At the TASK level, O_i near the SiO2/4H-SiC interface on the polar c-plane faces (interface 2 of SiO2 on C-face 4H-SiC (000-1), 4.9 Å into the 4H-SiC, coordinated by 1 C and 2 Si in charge state +2 and by 3 Si in charge state -2) (remark: one site in one model; one charge is only metastable; the same calculation in HSE06 missed its lab check) shows a trap energy ET − EV for the +2/+1 transition, with EV of 4H-SiC of -0.46 eV, a trap energy ET − EV for the +1/0 transition, with EV of 4H-SiC of -0.30 eV and a trap energy ET − EV for the 0/-1 transition, with EV of 4H-SiC of 3.21 eV.